Simulation summary

According to HSE06 on r2SCAN+rVV10 geometries, a freestanding HfO2 membrane with (100) faces and 2 cation layers, derived from the cubic Fm-3m polymorph (bare, held to its symmetry) (remark: not checked against measurements; keeps its phase only while its symmetry is held) has a surface energy (mean of both faces) of 2.9 J/m2, an energy relative to the bulk monoclinic (P21/c) phase of 2571.6 meV per cation and a magnitude of the difference between its faces' vacuum levels of 0.00 eV.
According to r2SCAN on r2SCAN+rVV10 geometries, a freestanding ZrO2 membrane with (110) faces and 7 cation layers, derived from the polar oIII polymorph (Pca2_1) (polar axis c, bare) (remark: not checked against measurements) has a surface energy (mean of both faces) of 1.7 J/m2, an energy relative to the bulk monoclinic (P21/c) phase of 620.8 meV per cation, an energy of the crystal that it was cut from relative to the bulk monoclinic (P21/c) phase of 50.0 meV per cation and a magnitude of the difference between its faces' vacuum levels of 0.16 eV.